Calculated properties

| formula | system | theory | remark | r(N-F) [angstrom] | bond length between adsorbate N and surface Pt [angstrom] | vertical offset Δz from the highest non-H atom of the pre-adsorption surface [angstrom] |
|---|---|---|---|---|---|---|
| clean Pt(111) surface | N atom (in FN; bonded to F, and to Pt of the surface) of reacted NF3 (split into FN (on Pt) and 2 × F (on Pt)), at a coverage of 0.94/nm² | r2SCAN+rVV10 | other products may be lower | 1.35 | 1.82 | 2.0 |